Crystal; Space group; System; Theory; Remark; Result
Cr1 Ga1 Se3; Cmc2_1, No. 36; sheet, 1 layer; DFT-LDA; -; ionization energy 5.66 eV
2H delafossite copper aluminum dioxide; -; Pd_Al, 1 in 8; M06-2X; doubtful: the run may have ended in a false, metastable or unconverged electronic or spin state; "theoretical largest eigenvalue gap in the neighborhood of the Fermi level 1.572 eV; theoretical E_LUMO − E_HOMO 0.000 eV; net μ_spin per cell 0.500 Bohr magnetons; largest local magnetic moment (spin contribution) 0.439 Bohr magnetons"
Au2 Co3 Ru4; Fmm2, No. 42; -; r2SCAN meta-GGA; not the ground state; "electronic density of states near the Fermi level (within about 0.4 eV) 0.943 states/eV per atom; spin polarization near E_F -7.88 %; largest local magnetic moment (spin contribution) 2.057 Bohr magnetons"
Al2 Ga4 N3 P3; P2, No. 3; V_N^× (next to 2 Al and 2 Ga), 24-atom cell, from the pure elements; GGA-PBEsol; -; defect formation energy 2.41 eV
Co6 Ir3 Rh1 Ru4; Pm, No. 6; -; PET-OMat-S (machine-learned potential); -; "polycrystalline transverse sound velocity 3.207 km/s; Debye temperature (elastic) 451.2 K"
full-Heusler MnCo2Al(110) slab; -; 6.0 Å film; HSE06 hybrid DFT; doubtful: it includes the strain energy of another functional's geometry; surface formation energy 1.78 J/m2
Hf2 N3 Sc2(001) slab; C2/m, No. 12; 10.8 Å film; DFT-LDA; -; electronic density of states near the Fermi level (within about 0.2 eV) 0.405 states/eV per atom
Ga1 Mg1 Ru1(100) slab; Amm2, No. 38; 10.5 Å film; mBEEF; doubtful: it includes the strain energy of another functional's geometry; surface formation energy 1.38 J/m2
BeHg3S4; I-42m; (100) surface, 8.4 Å film; r2SCAN meta-GGA; -; surface formation energy 0.56 J/m2
Ca2 Co1 N2 Ni1; Pmmm, No. 47; Fe_Co, 1 in 4; GGA-PBEsol; doubtful; energy of substitution 0.03 eV
Gd2Ge2O7; C2/m; (110) surface, 11.1 Å film; HSEsol; -; EA 2.26 eV
Nb3S4; P63/m; O substituting for S (6-fold site), 1 in 16; MACE-MPA-0 (machine-learned potential); -; energy of substitution -0.72 eV